Compound, Space group, Method, Remark, Result
double perovskite Ca2CoReO6, -, r2SCAN+U, -, bulk modulus B0 152 GPa
monoclinic Sc3GaO, C2/m, DFT (r2SCAN), -, mean imaginary part of the interband dielectric function from 800 to 2500 nm 26
C6H12N2O7Te, P-1, r2SCAN+rVV10, -, electric field gradient (EFG) Vzz at tellurium nuclei 4.16 ×10²¹ V/m²; tellurium electric field gradient (EFG) asymmetry parameter 0.92
orthorhombic Y3ScGa2, Ibam, DFT (r2SCAN), "metallic, and in good metals electrons carry most of the heat", Pugh's ratio B/G 1.66; longitudinal sound velocity vL 4.71 km/s; transverse sound velocity 2.72 km/s; average acoustic velocity 3.02 km/s; Debye characteristic temperature 306 K; minimum lattice thermal conductivity κ_min 0.65 W/m·K
monoclinic Ca2GdSbO6, Pc, DFT (r2SCAN), -, effective mass of electrons 1.40 m_e
LaPO4, P21/c, DFT (r2SCAN), -, electron effective mass along the b axis 26 m_e; effective electron mass at 7° to the a direction 30 m_e
Fe2Sn, Pnma, DFT (r2SCAN), -, "resistivity × MFP, worst axis 13.7 ×10⁻¹⁶ Ω m²; current spin polarization 70 %"
triclinic K7Ag3O8, P1, DFT (r2SCAN), -, "density-of-states mass of conduction electrons 12 m_e; NC (300 K) 1.1e+21 per cm³; E_CB2 − E_CB1 0.07 eV; hole mass 19 m_e; m*_DOS,h 15 m_e; NV (300 K) 1.4e+21 per cm³"